First-principles data

formula	space group	functional	result
PbSc₃Te₆	No. 12	phonons alone in PBEsol, at 300 K	electron MFP at room temperature 11.5 nm
LaSb	No. 187	Boltzmann transport at a constant relaxation time (r2SCAN's bands fitted to HSE06's, with spin-orbit coupling)	constant-relaxation-time thermoelectric power for 10²⁰ holes/cm³ at 600 K 75 μV/K; thermoelectric power factor (PF) anisotropy ratio, best/worst axis, with electron doping optimized for the best axis (T = 600 K) 2.4; n-type Nv*K* at 600 K and a carrier density of 10²⁰ cm⁻³ 7.7; p-type Nv*K* at 600 K and a carrier density of 10²⁰ cm⁻³ 3.3